Simulation summary

We ran r²SCAN on YZr<sub>4</sub>N<sub>4</sub> (I4/m, #87) and found that its D<sub>calc</sub> is 6.71 g/cm³, its energy relative to competing phases is 37 meV atom⁻¹, its crystal binding energy relative to isolated atoms is 6.85 eV atom⁻¹ and its electronic density of states at the Fermi level N(E<sub>F</sub>) is 0.33 per eV per atom.

We ran r²SCAN on Ag<sub>2</sub>HfS<sub>3</sub> (Cmce, #64) and found that its D<sub>calc</sub> is 6.68 g/cm³, its energy relative to competing phases is 7 meV atom⁻¹ and its crystal binding energy relative to isolated atoms is 4.45 eV atom⁻¹.

When Hf<sub>3</sub>Te<sub>4</sub> (P6<sub>3</sub>/m, #176) is calculated with r²SCAN, the D<sub>calc</sub> is 8.48 g/cm³, the energy relative to competing phases is 13 meV atom⁻¹, the crystal binding energy relative to isolated atoms is 4.90 eV atom⁻¹ and the electronic density of states at the Fermi level N(E<sub>F</sub>) is 0.32 per eV per atom.

We ran r²SCAN on LaB<sub>2</sub>C (R-3m, #166) and found that its D<sub>calc</sub> is 5.52 g/cm³, its energy relative to competing phases is 22 meV atom⁻¹, its crystal binding energy relative to isolated atoms is 6.50 eV atom⁻¹ and its electronic density of states at the Fermi level N(E<sub>F</sub>) is 0.30 per eV per atom.